Calculated properties

Q: What does optB86b-vdW on r²SCAN geometries give for Pdᵢ migration in NbSi₂ (niobium disilicide) in P6₂22 (remark: not checked against measurements)?
A: The Em along [100] is 1.28 eV, the migration barrier in all three dimensions is 1.63 eV and the solution energy at the highest saddle point, relative to bulk Pd is 3.82 eV.

Q: What does binary-encounter-Bethe (BEB) theory on G0W0 levels//ωB97X-D3(BJ) give for gaseous AlMe2(OPh) (name: dimethyl(phenoxo)aluminium) (remark: this method missed its lab check)?
A: The σ_max (total electron-impact ionization) is 25.2 Å².

Task: estimate the G0W0@ωB97X-D3(BJ)//ωB97X-D3(BJ) result for gaseous InF3(C2H4) (name: (ethylene)trifluoroindium).
Answer: electron binding energy of occupied level 1, numbered downward from the highest with degenerate levels taken together 12.6 eV

Q: What does LDA on r²SCAN+rVV10 geometries give for a zero-bias junction of FE HfO₂(001) (Pca2_1) with N-terminated NbN(111) on both sides (8 cation layers, rock-salt NbN strained to match the film, abrupt interfaces, single domain, polarization referenced to cubic fluorite) (remark: not checked against measurements; an electrode reconstructed)?
A: The out-of-plane electric field Ez inside the film (negative if antiparallel to P) is 7.6 MV/cm.

Q: What does RPBE give for N at the Σ13 (510)[001] symmetric tilt grain boundary in fcc Cu (1.02 solute atoms per nm²) (remark: the same calculation in r2SCAN missed its lab check)?
A: The ΔE_seg of the lowest-energy segregation site vs. the most stable bulk Cu site (negative = favourable) is -0.84 eV.

Task: estimate the ωB97X-D3(BJ) result for an intermediate in the gas-phase ligand-exchange reaction HfHI₃ + BH₃ → HfH₂I₂ + BH₂I (singlet, with both the reactant and the product bonds).
Answer: r(B–I) for the bond made in the reaction 2.30 Å and Mayer bond order of the new B–I bond made by the reaction 0.75

Task: estimate the r²SCAN molecular dynamics result for one impact of a neutral 5 eV Cl atom on ML WS₂ (along the surface normal, aim point offset 0.1 Å from the uppermost W atom, line of flight 1.77 Å from a top-layer S and 1.80 Å from a second top-layer S, substrate at 0 K, depths positive below the host's highest atom, negative above) (remark: one trajectory, not a mean).
Answer: instantaneous projectile kinetic energy (t = 1.3 fs) 5.34 eV, instantaneous projectile kinetic energy (t = 12.9 fs) 5.39 eV, instantaneous projectile kinetic energy (t = 24.7 fs) 4.79 eV, instantaneous projectile kinetic energy (t = 41.2 fs) 1.61 eV, instantaneous projectile kinetic energy (t = 44.2 fs) 1.02 eV and instantaneous projectile kinetic energy (t = 75.7 fs) 1.37 eV

Q: What does DD-r²SCAN give for Co on Al's site in rhombohedral LaAlO3 in R-3c (net spin 2 μB at charge 0 and 3 μB at charge -1, in a metastable form at charge 0) (remark: a lower electronic state was found; such values missed their lab check)?
A: The vertical photoluminescence energy for electron capture at charge 0 is 2.65 eV, the vertical photoionization energy for electron emission from charge state -1 is 5.11 eV, the vertical emission energy for radiative hole capture at charge state -1 is 1.14 eV and the vertical absorption energy for exciting a valence band electron to the defect at charge 0 is 3.59 eV.

Q: What does hybrid DFT (HSE06) give for the complex formed by substitutional Mg on the Si site and substitutional C on the N site in beta-silicon nitride (charge 0, spin 1/2, on the N site with 3 Si at a mean 1.73 Å, about C1 symmetry, nucleus: C with 1 N at 1.53 Å, 2 Si at 1.91 Å and 1 Mg at 2.27 Å, part of the defect and with the most spin)?
A: The ¹³C hyperfine tensor eigenvalue with the smallest absolute value is 22.6 MHz, the principal ¹³C hyperfine coupling constant of intermediate magnitude is 25.5 MHz, the largest-magnitude principal value of the ¹³C hyperfine tensor is 227 MHz and the core-polarization correction to the ¹³C Fermi-contact hyperfine coupling is -78.1 MHz.

Task: estimate the BEEF-vdW on rev-vdW-DF2 geometries result for an ordered monolayer of the carboxylic acid C13H10O2 (R-COOH → RCOO* + ½ H2, R = biphenyl-4-yl) on clean Ta(110) (Γ = 5.21 molecules nm⁻², 2/cell) (remark: not checked against measurements).
Answer: φ (uncoated substrate) 5.01 eV

Task: estimate the transition-state theory on ωB97M-V//r²SCAN+rVV10 result for the reaction Al(CH3)3(g) → Al(CH3)2* + CH3* (dissociative adsorption; Al(CH3)2 goes to the As atom and CH3 to the Ga atom) at two bonded surface atoms (bare Ga and bare As) on clean (111)A surface of GaAs with 2×2 reconstruction (1.66 nm² supercell) (remark: r2SCAN+rVV10 missed its lab check on barriers).
Answer: decadic logarithm of the rate per available site in 1/s, from the gas phase over the barrier, at 1 Torr and 400 °C 4.4, decadic logarithm of the rate per available site in 1/s, from the gas phase over the barrier, at 1 Torr and 550 °C 3.5, decadic logarithm of the rate per available site in 1/s, from the gas phase over the barrier, at 1 Torr and 700 °C 2.9, log10 k (s⁻¹) for barrier crossing from the adsorbed state, 400 °C 12.0, log10 k (s⁻¹) for barrier crossing from the adsorbed state, 550 °C 12.1 and log10 k (s⁻¹) for barrier crossing from the adsorbed state, 700 °C 12.2

Q: What does PBEsol on HSE06 geometries give for the complex formed by substitutional Sc on the Si site and substitutional Cl on the C site in 4H-silicon carbide (4H polytype, charge +1, spin 1/2, on the quasi-cubic site of C and the quasi-cubic site of Si, about Cs symmetry, nucleus: Si with 4 C at 1.88 to 1.90 Å, 3.31 Å from the atom with the most spin)?
A: The Voronoi spin population of the atom is 0.018 electrons.

Q: What does PW6B95-D3(BJ)//ωB97X-D3(BJ) give for the gas-phase metathesis reaction Cu(C5H7O2)2 + BCl₃ ⟶ Cu(C5H7O2)Cl + BCl₂OC(CH₃)(CHC(CH₃)(O)) (acac: acetylacetonate) (remark: not checked against measurements)?
A: The ΔH of reaction at 298 K is -77.5 kJ/mol.

Q: What does DFT-PBEsol give for substitutional Mg on the Ti site in rock-salt titanium carbide (remark: not checked against measurements)?
A: The defect relaxation volume is 2.7 Å³, the strain derivative of the formation energy under tensile biaxial strain in the (001) plane is -69 meV/% and the dE_f/dε (uniaxial stress ∥ [100], tensile ε > 0) is -28 meV/%.

Q: What does ωB97M-V//ωB97X-D3(BJ) give for the gas-phase protolysis SiH(N(CH3)2)3 + CH3OH → Si(N(CH3)2)3(OCH3) + H2 (remark: this method missed its lab check on activation energies)?
A: The enthalpic barrier at 298 K from infinitely separated reactants along the singlet reaction path is 120.5 kJ/mol.

Task: estimate the r²SCAN+rVV10 result for the reaction Sb (adatom) + As (top layer) → Sb (top layer) + As (adatom) (incorporation of an adatom) on clean GaAs(110) (1.35 nm² cell).
Answer: average bond length between Sb in the topmost layer and the host atoms 2.63 Å